First-principles data

compound & space group & case & method & remark & result \\
\hline
substitutional OH on the S site in a freestanding 2H-MoS$_2$ monolayer & - & - & HSE06 & such sites, shapes and spins missed their lab check & overall spin moment when the charge is +1 0.0 Bohr magnetons; overall spin moment when the charge is 0 1 Bohr magnetons \\
Ru(0001)-p(2×2)-O (θ = 1/4, hcp sites) & - & N atom (bonded to 2 N, and to 2 Ru of the surface) of intact adsorbed benzotriazole, at a coverage of 0.99/nm² & r²SCAN on r²SCAN+rVV10 geometries & - & ground-state Bader charge of N -0.24 e; Bader charge on N in the core-hole state, including the charge of the hole -0.50 e; core-hole-induced increase in the adsorbate's Bader electron count (overestimates CT) 0.98 \\
gaseous SnHI3 & - & name: hydridotriiodotin & ωB97M-V//ωB97X-D3(BJ) & - & iodine 5p content of the orbital vacated by vertical electron removal 99 %; root-mean-square radius of the orbital emptied on vertical ionisation 2.2 Å \\
H_i close to the Si(110)–SiO$_2$ boundary & - & bonded to 2 Si (charge +1) or 1 Si (charge -1), 1.5 Å into Si from interface 1 & HSE06 & one site in one model; a metastable level; its depth differs with its charge; this method missed its lab check; includes rebonding & energy level above the valence band of silicon for a vertical change of charge state from -1 to 0 0.25 eV; reorganization energy in the final charge state, q = -1 → 0 0.46 eV; mass-weighted structural difference between the equilibrium geometries in charge states 0 and -1 6.3 amu^½ Å \\
5-layer stack of WS2 in AbA BcB CaC AbA BaB stacking & - & registry given bottom first, anions in caps & HSE06-D3(BJ) on r²SCAN+rVV10 geometries & not checked against measurements & electrostatic potential offset between vacuum plateaus (top minus bottom) -148.0 mV; P_2D (out of plane, positive upward) -1.310 pC/m \\
the reaction IrO(MeCp)* → IrO* + (MeCp)* on Ir(111) & - & - & rev-vdW-DF2 & this method missed its lab check; the path may rise further; only an estimate, as no saddle converged & activation energy from the adsorbed reactant 1.07 eV \\
substitutional F on the O site in amorphous In-Zn-O (In:Zn = 1:2) & - & O site with initial bond lengths O–Zn 1.92, 1.99, 2.08 Å and O–In 2.10 Å, Fermi level at the CBM, chemical potentials from ½F$_2$ and ½O$_2$ & DD-PBE0 & a learned potential made the glass; not checked against measurements; one site in one model & formation energy of the defect in the -1 charge state 0.63 eV \\
a single Zn adatom on Si(111), with one H on each top Si atom & - & unreacted with the surface & PBEsol & the same calculation in r2SCAN+rVV10 missed its lab check & adsorption energy relative to the isolated gas-phase atom (positive = exothermic) 0.07 eV \\
amorphous In-Ga-Zn oxide (In:Ga:Zn = 2:1:1) & - & Zn atom (neighbours O at 1.90, 1.95 and 2.02 Å; H at 1.68 Å; nearest metal Zn at 2.63 Å; 1.68 Å from the defect) at interstitial H (charge -1; as H on metal; nearest metals Zn at 1.7 Å, Zn at 1.7 Å, In at 2.5 Å, Ga at 3.0 Å and Zn at 3.2 Å) & r²SCAN ΔSCF & not checked against measurements; a learned potential made the glass; usually not the lowest form at this charge; without the cell's charged background, about 0.2 eV higher per unit of positive charge & core-electron binding energy shift ΔCEBE of Zn 2p from the Zn mean in the defect-free film -0.52 eV \\
Ru on W's site in free-standing monolayer 2H-WSe2 & - & - & r²SCAN+rVV10 & - & ground-state charge for electron chemical potential at midgap 0.00 e \\
polar orthorhombic (Pca21) HfO2 with In on 6.25% of the cation sites and compensating vacancies on 1.56% of the O sites & - & (111) film at 0% biaxial strain, one quasi-random Hf30In2O63 cell, single domain, axis 1 the long one and 3 along the polarization as counted from fluorite & r²SCAN+rVV10 & not checked against measurements & substrate-clamped piezoelectric constant d$_{33}$,f in the out-of-plane direction -1.64 pm/V \\
amorphous oxide with a metal composition of In:Ga:Zn = 3:1:1 & - & Ga atom (bonded to 5 O at 1.87 to 2.16 Å), defect-free, melt-quenched sample 4 & r2SCAN & such values missed their lab check; a learned potential made the glass & ⁷¹Ga NMR quadrupolar coupling parameter C_Q -13.8 MHz; asymmetry η$_Q$ of the quadrupole coupling tensor 0.86 \\
indium phosphide & F$\bar{4}$3m & cleavage along a (110) plane decorated with H interstitials, 4.05 H/nm² (1 per primitive 2D cell) in the cleavage plane, charge-neutral cell, interlayer spacing of 2.09 Å at the cut, both faces terminated by In and P & r2SCAN & on a k-mesh that may miss the band edges & calculated energy gap E$_g$ with the separation across the cleavage plane rigidly increased by 0.25 Å 0.00 eV; calculated energy gap E$_g$ with the separation across the cleavage plane rigidly increased by 0.45 Å 0.00 eV; calculated energy gap E$_g$ with the separation across the cleavage plane rigidly increased by 0.55 Å 0.00 eV; calculated energy gap E$_g$ with the separation across the cleavage plane rigidly increased by 0.65 Å 0.00 eV; calculated energy gap E$_g$ with the separation across the cleavage plane rigidly increased by 0.9 Å 0.00 eV; calculated energy gap E$_g$ with the separation across the cleavage plane rigidly increased by 1.4 Å 0.00 eV \\
three-reactant thermal ALD of rhodium on the Rh(111) facet, with a Rh(CH$_2$CHCH$_2$)(CO)$_2$ dose, then an O$_2$ dose, then a NH$_3$ dose & - & doses: 10 Pa for 2 s then 100 Pa for 10 s then 100 Pa for 10 s, with 5 s purges & a mean-field microkinetic model on r²SCAN+rVV10//rev-vdW-DF2 (worse than guessing on published processes) & this model missed its lab check; depends on steps whose barriers are unknown; the model has no sink for the precursor's carbon, so any that stays limits growth; the slab's lower magnetic state isn't used; self-limited growth, with solid C favoured & net Rh growth per cycle at 200 °C 3.9 atoms/nm² \\
amorphous SiO2 with 4.1 OH per nm² & - & reaction O-H* + Hf(NEtMe)4 → O-Hf(NEtMe)3* + HNEtMe (Hf(NEtMe)4 = tetrakis(ethylmethylamido)hafnium) at a full inhibitor layer of (dimethylamino)trimethylsilane (bound by SiMe3(NMe2) + H* → SiC3H9* + C2H7N; 2.8 per nm²), less one molecule per cell,, 1.45 nm² cell & optB88-vdW//r²SCAN+rVV10 & not checked against measurements; from a constrained structure, not a true saddle; one patch of a glass that a learned potential made; the slab has a lower form & transition-state energy referenced to the reactants at infinite separation -0.82 eV; activation barrier from the adsorbed state 0.38 eV \\
4H-silicon carbide & P6$_3$mc & interstitial Mo atom (Mo$_{i}$), most stable geometry for each charge state & HSE06 & the spin is unsure; not checked against measurements & defect level E(+2/+1) − E$_v$, hydrostatic strain with ΔV/V₀ = -1.5% 0.837 eV; defect level E(+2/+1) − E$_v$, hydrostatic strain with ΔV/V₀ = +1.5% 0.833 eV; defect level E(+2/+1) − E$_v$, (001) biaxial strain of -2% 0.762 eV; defect level E(+2/+1) − E$_v$, (001) biaxial strain of +2% 0.726 eV; ε(+2/+1) − E$_{VBM}$ for the lowest-energy orientation under [100] uniaxial stress at -1% strain 0.791 eV; ε(+2/+1) − E$_{VBM}$ for the lowest-energy orientation under [100] uniaxial stress at +1% strain 0.825 eV \\